DFT results

[ωB97M-V//ωB97X-D3(BJ)] gas-phase dissociative electron attachment e⁻ + Ta(NtBu)(NH2)3 → Ta(NtBu)(NH2)2 + NH2⁻ (remark: not checked against measurements): thermochemical threshold energy at 0 K = 3.76 eV
[r²SCAN ΔSCF on r²SCAN+rVV10 geometries] p(2×2)-O/Ir(111) (0.25 ML, fcc hollow), Co atom (in C10H10Co2O4; bonded to 3 C and Co, and to 4 Ir of the surface) of reacted dicobalt hexacarbonyl tert-butylacetylene (split into C10H10Co2O4 (on Ir), CO (on Ir and O) and CO2 (with O from the slab, with no bond to the surface)), surface concentration Γ = 0.98 nm⁻² (remark: not checked against measurements; other products may be lower; less sure for a transition metal in a compound): core-level Co 2p3/2 binding-energy shift (relative to Co bonded to 5 C and Co in gaseous CCTBA, after adding the adsorbate-free surface's work function) = -2.22 eV, initial-state part of the Co 2p3/2 shift (relative to Co bonded to 5 C and Co in gaseous CCTBA, after adding the adsorbate-free surface's work function) = 0.03 eV, final-state (screening) part of the Co 2p3/2 shift (relative to Co bonded to 5 C and Co in gaseous CCTBA, after adding the adsorbate-free surface's work function) = -2.25 eV